HgCd2Se2S (Cmc21, orthorhombic), F substituting for S by r2SCAN+rVV10 with HSE06 band edges (remark: further charges may be stable) -> (+1/−1) thermodynamic transition level above the valence band edge 1.16 eV, (+1/−1) thermodynamic transition level below the conduction band edge 0.04 eV
RhSbS3 (Pnma, orthorhombic), antisite Sb on the S sublattice, site 4c at 0.5 0.25 0.6 by r2SCAN with HSE06 band edges -> (0/−1) thermodynamic transition level above the valence band edge 0.03 eV, (0/−1) thermodynamic transition level below the conduction band edge 1.22 eV
SrBiCuSe3 (P21/m, monoclinic), neutral vacancy on the Se sublattice, site 2e at 0.78 0.25 0.49, Se-rich by r2SCAN+rVV10 -> formation energy before relaxation 3.25 eV, change in total magnetic moment 0.0 Bohr magnetons
Zr3Cr2Ga6 (010) surface (Pmmn, orthorhombic), terminated by ZrGa4 over Ga and, on the other side, terminated by Ga over Zr by r²SCAN -> average surface energy 1.61 J/m^2, isotropic part of the mean tensile surface stress 2.1 N/m
AgO (P21/c), (001) surface, ending in O over 2 Ag by r²SCAN -> outward relaxation of surface O atoms relative to the slab center -0.43 angstrom
LaV2O6(IO3) (Pbcm, orthorhombic), La self-interstitial by r2SCAN with HSE06 band edges (remark: further charges may be stable) -> ZPL energy for hole capture by the +2 charge state 2.45 eV, lattice relaxation energy for hole capture by the +2 charge state 0.52 eV, mean phonon energy ħω for hole capture at q = +2 78 meV, HR factor S, lower limit (h⁺ capture, charge state +2) 6.6, ΔE_b (classical, nonradiative hole capture, q = +2) 1.80 eV, E_em (radiative h⁺ capture, initial charge +2) 1.93 eV
BN (F-43m), O on N's site next to a vacancy of N by r²SCAN (remark: O_N–v_N can rearrange into a lower defect) -> (+2/0) thermodynamic transition level above the valence band edge 2.48 eV
gallium monoarsenide, Si substituting for Ga paired with a vacancy on the As sublattice by HSE (remark: Si_Ga–v_As(-1) can rearrange into a lower defect; Si_Ga–v_As can rearrange into a lower defect) -> (0/−1) thermodynamic transition level above the valence band edge 1.11 eV, (0/−1) thermodynamic transition level below the conduction band edge 0.24 eV
AgHfO(PO4) (C2/c, monoclinic), (100) surface, terminated by O over O and AgHfOP by r²SCAN -> E_SS − E_V (filled surface states) 0.23 eV, scalar surface stress ½ Tr f (positive if tensile) 2.0 N/m
Ti6Si2P (P-62m), (10-10) surface, ending in Ti over Si by r²SCAN -> scalar surface stress ½ Tr f (positive if tensile) 1.0 N/m
C20H28N8Na2NiO6 (012) surface (P-1, triclinic), terminated by H (out of 3 H) over NH (out of CNH), C (out of C2NH2), CH, CNH2 (out of C2NH2), OH, C (out of CNH), C2O, 2 H (out of 3 H) and Na by r2SCAN+rVV10 -> outward relaxation of surface H atoms relative to the slab center 0.08 angstrom
Y5Sn3 (P63/mcm), dilute Si solute by r²SCAN (remark: it replaces Sn; with a chemical potential of -2.31 eV for the replaced atom) -> solution enthalpy referenced to the pure solute element -1.92 eV
Pt3CuAg2 (10-11) surface (P-3m1, trigonal), terminated by half a plane of Pt over Ag, Pt and Cu by r²SCAN -> scalar surface stress ½ Tr f (positive if tensile) 2.1 N/m
BeTeSe (63.1% Se) (F-43m, cubic), chemically disordered alloy by r²SCAN -> heat of formation -0.7 eV atom⁻¹
CuMnTeO6 (P42nm), (001) surface, ending in CuO2 over TeO2 and, on the other side, ending in MnO2 over TeO2 by r²SCAN -> average surface energy 1.44 J/m^2, isotropic part of the mean tensile surface stress 1.5 N/m
CaLaAl3O7 (001) surface (P21, monoclinic), terminated by O over LaAlO by r²SCAN -> outward relaxation of surface O atoms relative to the slab center -0.23 angstrom